{"compound": "NaGdPo2", "space_group": "R-3m", "method": "r²SCAN+rVV10", "absolute value of eQV_zz/h at the gadolinium nucleus [MHz]": 11.7, "position of the highest-frequency peak in the gadolinium NQR spectrum [MHz]": 5.86, "electric field gradient Vzz at Po [×10²¹ V/m²]": 0.74, "EFG asymmetry parameter η at the Po site": 0.03}
{"compound": "orthorhombic AuNb6Pd5", "space_group": "Immm, no. 71", "method": "r2SCAN", "DOS(EF) (with SOC) [per eV per atom]": 0.64}
{"compound": "tetragonal CrPd6Te2", "space_group": "I4mm, no. 107", "method": "r2SCAN", "mean Cr Bader volume [Å^3]": 11.1, "mean Pd Bader volume [Å^3]": 17.0, "mean Te Bader volume [Å^3]": 26.0}
{"compound": "monoclinic AlCu3Pt6", "space_group": "P2_1/m, no. 11", "method": "r2SCAN", "electric field gradient Vzz at Al [×10²¹ V/m²]": -1.04, "EFG asymmetry parameter η at the Al site": 0.51, "absolute value of eQV_zz/h at the aluminum nucleus [MHz]": 3.70, "position of the highest-frequency peak in the aluminum NQR spectrum [MHz]": 1.06}